With PBEsol on HSE06 geometries, we obtain for the divacancy in germanium (at the measured lattice, charge -2, spin 1, about C2h symmetry, nucleus: Ge with 4 Ge at 2.45 to 2.49 Å, 4.41 Å from the atom with the most spin, mean of 2 alike) (remark: the ground state is unsure; probably depends on the cell's size; the isotropic part lacks core polarization) an isotropic ⁷³Ge hyperfine constant of -3.65 MHz and an anisotropic ⁷³Ge hyperfine coupling constant b (A∥ = a + 2b) of 0.01 MHz.